Computed values

Task: estimate the r2SCAN+rVV10 result for rhombohedral Ge<sub>2</sub>VSe<sub>4</sub> in R-3m.
Answer: mean Bader basin volume (Ge) 17.3 Å³, mean Bader basin volume (V) 10.6 Å³ and mean Bader basin volume (Se) 27.2 Å³

Task: estimate the r2SCAN with spin–orbit coupling result for tetragonal Rb<sub>2</sub>SbOF<sub>5</sub> in I4mm.
Answer: r2SCAN gap with the coupling 3.99 eV

Task: estimate the r2SCAN result for monoclinic Y<sub>4</sub>Pt<sub>5</sub>Zn in C2/m.
Answer: reflectance (450 nm) 50 %, reflectance (550 nm) 46 %, reflectance (633 nm) 48 % and reflectance (650 nm) 50 %

Q: What does r2SCAN+rVV10 give for orthorhombic BaSeCl in Immm?
A: The mean Bader basin volume (Ba) is 26.6 Å³, the mean Bader basin volume (Se) is 38.7 Å³ and the mean Bader basin volume (Cl) is 34.4 Å³.

Task: estimate the r2SCAN+U result for cubic Ba<sub>3</sub>Fe<sub>2</sub>O<sub>5</sub>Br<sub>2</sub> in I2<sub>1</sub>3.
Answer: elastic constant (C11) 111 GPa, elastic constant (C12) 45.7 GPa and elastic constant (C44) 18.5 GPa

Task: estimate the r2SCAN result for orthorhombic Hf<sub>4</sub>Ni<sub>3</sub>Pd in Pmm2.
Answer: states at the Fermi level 0.59 per eV per atom

Q: What does r2SCAN+rVV10 give for rhombohedral Bi<sub>2</sub>CuPaS<sub>6</sub> in R3?
A: The calculated least direct gap with spin-orbit coupling is 1.00 eV.

Q: What does r2SCAN+U shifted to the HSE06 gap give for monoclinic Ce<sub>4</sub>Mn<sub>4</sub>O<sub>11</sub> in Pm?
A: The calculated onset above band gap is 0.28 eV, the onset of direct absorption at 10 per μm is 2.61 eV, the direct absorption at 589 nm is 0.93 per μm and the efficiency of an ideal solar cell 0.5 μm thick by direct absorption is 19.1 %.